DFT results

Crystal & Space group & Case & Theory & Remark & Result \\
\hline
SrAgIn2Sn(100) & No. 107 & 4.6 Å thick & BEEF-vdW & - & average DOS within approximately ±0.2 eV of the Fermi level 0.583 states/eV per atom \\
In2Al2NP3(11-20) & No. 156 & 3.8 Å thick & r2SCAN meta-GGA & - & mean nearest-neighbour distance 2.202 Å; film thickness t from the outermost nuclear positions 2.884 Å; separation of the closest pair of atoms 2.042 Å \\
RhNi & No. 141 & neutral vacant nickel site, rhodium-rich, 36 atoms/cell & r2SCAN+SOC & doubtful: it includes the strain energy of another functional's geometry & defect formation energy 1.42 eV \\
YScCO & No. 12 & - & DFT (PBEsol) & - & average volume per atom 15.1 Å³/atom \\
NaH2S2O4 & No. 5 & arsenic at the sulfur position (2-fold site), sublattice concentration 1/8 & DFT (PBEsol) & - & ΔE_sub 1.16 eV \\
Mg2Sn5 & P4/mbm & (100) surface, 10.4 Å film & r2SCAN meta-GGA & - & mean nearest-neighbour distance 3.051 Å; film thickness t from the outermost nuclear positions 9.490 Å; separation of the closest pair of atoms 3.005 Å \\
CuAl5 & No. 123 & zinc at the aluminum position (site 1 of 3), sublattice concentration 1/20 & PET-OMAD-S (machine-learned potential) & - & ΔE_sub 0.09 eV \\
Ta2Nb3Ru5 & P2/m & neutral Ta vacancy, 30-atom cell, from the pure elements & DFT-LDA & doubtful: it includes the strain energy of another functional's geometry & defect formation energy 3.99 eV \\
YMnPdSi2 & I-4m2 & (100) surface, 4.0 Å film & DFT (PBEsol) & - & work function Φ 4.24 eV \\
Ag6GaAl & P4/mmm & Mg substituting for Ag (next to 8 Ag and 4 Ga), 1 in 24 & r2SCAN+D3(BJ) & doubtful & ΔE_sub -0.46 eV \\
SrLaY2Co & No. 10 & zirconium at the lanthanum position, sublattice concentration 1/6 & DFT (PBEsol) & - & average DOS within approximately ±0.4 eV of the Fermi level 1.200 states/eV per atom \\
ZrAuAl2 & - & (001) slab, ~13 Å thick, indexed on the ordered crystal's axes, outermost Al replaced by In & optB88-vdW & - & average DOS within approximately ±0.2 eV of the Fermi level 0.704 states/eV per atom \\
Sr2Pd(100) & No. 140 & 14.9 Å thick & HISS & doubtful: it includes the strain energy of another functional's geometry & surface formation energy 0.30 J/m² \\
ZrTi3Nb3 & - & (001) film, about 15 Å thick (on the ordered crystal's own axes), with Sc for the outermost Zr & HSE12s & - & average DOS within approximately ±0.2 eV of the Fermi level 1.074 states/eV per atom \\
TaNb2Mo3(010) & No. 35 & 11.4 Å thick & HSE06 hybrid DFT & - & average DOS within approximately ±0.2 eV of the Fermi level 0.691 states/eV per atom \\
Sr2Zn4In3Ge & No. 21 & gallium at the zinc position (site 2 of 3), sublattice concentration 1/12 & DFT (PBEsol) & - & ΔE_sub -0.26 eV \\
La3Au2Si4(001) & No. 12 & 8.3 Å thick & r2SCAN meta-GGA & - & average DOS within approximately ±0.2 eV of the Fermi level 0.614 states/eV per atom \\
SrCo3B2 & P6/mmm & - & SG4 & - & average DOS within approximately ±0.4 eV of the Fermi level 0.532 states/eV per atom \\
HfTi2Al2 & - & (100) slab, ~7 Å thick, indexed on the ordered crystal's axes, outermost Al replaced by Ga & HSE12s & - & average DOS within approximately ±0.2 eV of the Fermi level 0.747 states/eV per atom \\
NaF3 & No. 166 & oxygen at the fluorine position (4-fold site), sublattice concentration 1/24 & r2SCAN meta-GGA & - & M_tot per cell 1 Bohr magnetons; maximum site-projected spin moment 0.562 Bohr magnetons \\
MnFe2Ni3(110) & No. 38 & 7.4 Å thick & r2SCAN meta-GGA & - & average DOS within approximately ±0.2 eV of the Fermi level 0.704 states/eV per atom; electron spin polarization in an energy window around EF -54.35 %; maximum site-projected spin moment 4.055 Bohr magnetons \\
TaMo4S10 & No. 8 & two-dimensional (2D) nanosheet, number of layers: 1 & rev-vdW-DF2 & - & average DOS within approximately ±0.2 eV of the Fermi level 0.236 states/eV per atom \\
ordered Hg0.4Zn0.1Cd0.5S0.6Te0.4 & No. 8 & - & SevenNet-0 (machine-learned potential) & - & formation energy per atom -0.39 eV/atom \\
Au6AgSn5 & No. 6 & magnesium at the silver position, sublattice concentration 1/4 & SOGGA & - & average DOS within approximately ±0.4 eV of the Fermi level 0.369 states/eV per atom \\
Nb3WV2C6 & Pm & neutral Nb vacancy (site 3 of 3), 24-atom cell & r2SCAN meta-GGA & - & mean outward displacement of first-shell atoms from the defect site 0.025 Å; largest displacement of a host atom 0.201 Å \\
TaMoN2(10-10) & No. 164 & 12.4 Å thick & HSE06 hybrid DFT & - & average DOS within approximately ±0.2 eV of the Fermi level 0.289 states/eV per atom \\
PtAg2 & P2/m & (001) surface, 12.3 Å film & HSE06 hybrid DFT & - & calculated band gap Eg 0.00 eV \\
Ti2MoC2Si & No. 156 & - & r2SCAN meta-GGA & - & a-axis lattice constant 3.059 Å; lattice parameter c 17.68 Å \\
Pd3Ni(100) & No. 139 & 3.8 Å thick & HSE03 & doubtful: it includes the strain energy of another functional's geometry & surface formation energy 1.26 J/m² \\
Nb2RuTe4 & - & (110) slab, film thickness ~11 Å, plane indexed on the ordered lattice & DFT (PBEsol) & - & a-axis lattice constant 6.674 Å; lattice constant b 7.245 Å; mean nearest-neighbour distance 2.638 Å; thickness between the outermost atoms 9.512 Å \\
In4NPAs2 & No. 111 & neutral vacant indium site, 32-atom simulation cell, with respect to the elemental phases & PET-OMat-S (machine-learned potential) & - & defect formation energy 2.84 eV \\
Pt5Sn & C2/m & - & r2SCAN meta-GGA & - & a-axis lattice constant 8.751 Å; lattice constant b 4.059 Å; lattice parameter c 5.634 Å \\